DFT results

Formula	Case	Theory	Remark	Result
uncovered (111) face of iridium	band of the bend of CH bonded to two C and Ru (mixed with the C-C stretch of CH bonded to two C and Ru; the 3rd highest in wavenumber of 6 such; 2 modes per cell) at the reacting site after the step RuCp2 → Ru(C5H5)* + C5H5*, supercell cross-section 1.0 nm²	r²SCAN+rVV10	not checked against measurements; the product may have lower forms	IR band intensity per simulation cell (electric field along the surface normal) 0.5 km/mol
OH-terminated α-cristobalite SiO₂(101) with 4.9 single Si-OH groups per nm²	band of the Sn-O stretch of OH bonded to Sn (the lower in wavenumber of 2 such; one mode per cell) at the reacting site before the step Sn-O-H* + HfCl4 → Sn-O-HfCl3* + HCl (earlier: SnCl4 binds at O-H and loses Cl as HCl, then H2O replaces the grafted group's Cl with OH, releasing HCl (three times)), supercell cross-section 1.6 nm²	PBEsol	not checked against measurements; rough, from few k-points	integrated IR absorption intensity per cell, summed over both in-plane polarisations 12 km/mol